Computed values

(100)-oriented Ca$_{3}$Al$_{2}$Si$_{2}$ surface (space group Immm), t$_{film}$ = 10.2 Å
functional: optPBE-vdW
calculated band-gap energy: 0.00 eV

MgRuGa (space group Amm2)
functional: DFT (r2SCAN)
DOS within ~0.2 eV of E$_{F}$: 0.339 states/eV per atom

Y$_{2}$CF$_{2}$, (11-20) film, thickness ≈ 7 Å, indices referred to the ordered cell, Lu substituted for the outermost Y
functional: DFT (r2SCAN)
ionization potential (IP): 3.43 eV

(100)-oriented V$_{3}$C surface (space group Pnma), t$_{film}$ = 8.2 Å
functional: r2SCAN+rVV10
DOS within ~0.2 eV of E$_{F}$: 0.836 states/eV per atom

Ti$_{2}$Nb$_{3}$CN$_{4}$ (space group P$\bar{6}$m2), neutral point defect Vac$_{\mathrm{Nb}}$ (site 2 of 2), 40-atom cell, μ$_{i}$ = μ$_{i}$(pure element)
functional: rev-vdW-DF2
remark: doubtful: it includes the strain energy of another functional's geometry
formation energy: 3.82 eV

Ba$_{3}$Pd$_{7}$Ag$_{2}$ (space group C2/m)
functional: DFT (PBEsol)
DOS within ~0.4 eV of E$_{F}$: 0.336 states/eV per atom

MgPtPd$_{2}$ (space group P4/mmm)
functional: HLE17
DOS within ~0.4 eV of E$_{F}$: 0.680 states/eV per atom

(100)-oriented ScGeO surface (space group P4/nmm), t$_{film}$ = 7.4 Å
functional: WC
remark: doubtful: it includes the strain energy of another functional's geometry
surface energy σ: 1.20 J/m^2

Sc$_{2}$MoGa$_{5}$ (space group I4mm), point defect Mg$_{\mathrm{Sc}}$, 1 in every 8 substituted
functional: DFT (r2SCAN)
c: 6.941 angstrom
average nearest-neighbor distance at the 14-coordinate dopant site: 2.988 angstrom
relative change in mean atomic volume: -0.248 %

BeAg2SnS4 (space group I-42m)
functional: hybrid DFT (HSE06)
electron effective mass: 0.23 m₀

Ni$_{4}$AgIn (space group F$\bar{4}$3m)
functional: optB88-vdW
remark: not the ground state; doubtful
DOS within ~0.4 eV of E$_{F}$: 1.024 states/eV per atom

InGa$_{3}$Al$_{8}$As$_{12}$ (space group Cm)
functional: DFT (r2SCAN)
E$_{form}$: -0.56 eV per atom